ωB97M-V//r2SCAN+rVV10 predicts that Hf(NEtMe)4 adsorbed on dried amorphous SiO2, with strained, exposed Si and 1.4 free OH per nm² (non-dissociative adsorption, θ = 0.69 nm⁻²) (remark: the same calculation in r2SCAN+rVV10 missed its lab check; one small patch, and a learned potential made the glass; the surface is metastable, as it has a lower form; at best metastable, as a reacted form is lower in r2SCAN+rVV10) has an adsorption energy, negative when adsorption is favourable of -2.16 eV.
CCSD(T)-corrected RPA+rSE//r2SCAN+rVV10 predicts that HF adsorbed on Si(110), with one H on each top Si atom (coverage 0.80 per nm², intact) (remark: not checked against measurements) has an adsorption energy, negative when adsorption is favourable of -0.09 eV.
rev-vdW-DF2 predicts that Mo(PhEt)2 adsorbed on Mo(110) precovered with 9.1 NH per nm² (1.75 nm² cell, PhEt: ethylbenzene) (remark: this method missed its lab check on clean surfaces; the program warned about an electronic state) has a surface binding energy of the adsorbate, Eb (negative if bound) of -0.86 eV.
RPBE-D3//r2SCAN+rVV10 predicts that vinyltrimethylsilane adsorbed on hydroxylated α-Al2O3(0001), with 15.3 bridging OH per nm² (coverage 0.73 per nm², intact) (remark: not checked against measurements) has an adsorption energy, negative when adsorption is favourable of -0.66 eV.
r2SCAN+rVV10//rev-vdW-DF2 predicts that RuO2 on CO-precovered Ru(0001) (3.9 CO/nm²) (surface cell area 1.02 nm²) (remark: the same calculation in rev-vdW-DF2 missed its lab check on clean surfaces) has a surface binding energy of the adsorbate, Eb (negative if bound) of -5.20 eV and an adsorption energy difference from the bare surface (positive if weaker) of 0.30 eV.
RPA+rSE@PBEsol//r2SCAN+rVV10 predicts that AlMe2Cl adsorbed on hydroxylated monoclinic HfO2(-111), with 2.3 terminal OH, 2.3 bridging OH and 2.3 H2O per nm² (non-dissociative adsorption, θ = 0.76 nm⁻²) (remark: not checked against measurements; counts from the monomer, though the vapour can be largely dimers; a bond of the surface opens) has an adsorption energy, negative when adsorption is favourable of -2.13 eV.